O-site vacancy in amorphous quaternary In–Ga–Zn–O, In:Ga:Zn = 2:3:1
functional: r2SCAN + transition-state theory
remark: a learned potential made the glass; not checked against measurements
sample-to-sample spread (σ) of the diffusion activation energy E_a, q = +2, over 100–400 °C: 0.29 eV

O vacancy in amorphous Ga–Zn–O with a cation ratio Ga:Zn of 5:1
functional: HSE06 (relaxed in HSE06) + transition-state theory with r2SCAN prefactors
remark: a learned potential made the glass; not checked against measurements
sample-to-sample spread (σ) of the diffusion activation energy E_a, q = +2, over 100–400 °C: 0.26 eV

hydrogen interstitial (H_i) in amorphous InGaZnO₄
functional: HSE06 + transition-state theory with r2SCAN prefactors
remark: a learned potential made the glass; the activation energy is too high, to judge by measurements
sample-to-sample spread (σ) of the diffusion activation energy E_a, q = +1, over 100–400 °C: 0.16 eV

interstitial H in a non-crystalline In-Ga-Zn mixed oxide (In:Ga:Zn = 1:3:6 by moles of metal)
functional: HISS + transition-state theory with r2SCAN prefactors
remark: a learned potential made the glass; the activation energy is too high, to judge by measurements
sample-to-sample spread (σ) of the diffusion activation energy E_a, q = +1, over 100–400 °C: 0.12 eV

O-site vacancy in amorphous quaternary In–Ga–Zn–O, In:Ga:Zn = 1:3:2
functional: HISS + transition-state theory with r2SCAN prefactors
remark: a learned potential made the glass; not checked against measurements
sample-to-sample spread (σ) of the diffusion activation energy E_a, q = +2, over 100–400 °C: 0.28 eV

interstitial H in amorphous Ga-Zn oxide (Ga:Zn = 1:2)
functional: HSE06 (relaxed in HSE06) + transition-state theory with r2SCAN prefactors
remark: a learned potential made the glass; the activation energy is too high, to judge by measurements
sample-to-sample spread (σ) of the diffusion activation energy E_a, q = +1, over 100–400 °C: 0.10 eV

interstitial H in a non-crystalline In-Ga-Zn mixed oxide (In:Ga:Zn = 4:1:1 by moles of metal)
functional: r2SCAN + transition-state theory
remark: a learned potential made the glass; the activation energy is too high, to judge by measurements
sample-to-sample spread (σ) of the diffusion activation energy E_a, q = +1, over 100–400 °C: 0.18 eV

hydrogen interstitial (H_i) in amorphous In-Ga oxide with In:Ga = 3:1
functional: HISS + transition-state theory with r2SCAN prefactors
remark: a learned potential made the glass; the activation energy is too high, to judge by measurements
sample-to-sample spread (σ) of the diffusion activation energy E_a, q = +1, over 100–400 °C: 0.22 eV